compound  space group  case  functional  remark  ΔE$_f$ [eV atom⁻¹]
Zr$_3$S$_2$Se$_2$Te$_2$  P-3m1, trigonal  P-3m1 order with 17% unlike pairs  PET-OMAD-S (machine-learned potential)  doubtful: it includes the strain energy of another functional's geometry  -1.27